In3Ga2PAs4(11-20) surface (R3m, #160), slab thickness = 4.2 Å
functional: DFT-PBE
γ_surf: 0.38 J m-2

NiCu (P-6m2), (11-20) surface, 6.2 Å film
functional: EAM (force field)
γ_surf: 2.76 J m-2

rock-salt PbTe (Fm-3m), (001) surface, 9.7 Å film
functional: DFT (LDA)
γ_surf: 0.34 J m-2

Nb3CN2 (Immm), (010) surface, 8.9 Å film
functional: PET-OMat-S (machine-learned potential)
γ_surf: 1.08 J m-2

AuSbTe2(11-20) surface (R3m, #160), slab thickness = 6.2 Å
functional: PET-OMAD-S (machine-learned potential)
γ_surf: 0.43 J m-2

OsRuAl4(110) surface (C2/m, #12), slab thickness = 11.8 Å
functional: DFT-PBE
remark: doubtful: it includes the strain energy of another functional's geometry
γ_surf: 2.29 J m-2

RuCoAl2(110) surface (Fm-3m, #225), slab thickness = 8.2 Å
functional: DFT-PBEsol
γ_surf: 2.56 J m-2

C54 titanium disilicide(001) surface (Fddd, #70), slab thickness = 4.3 Å
functional: DFT-PBE
γ_surf: 1.82 J m-2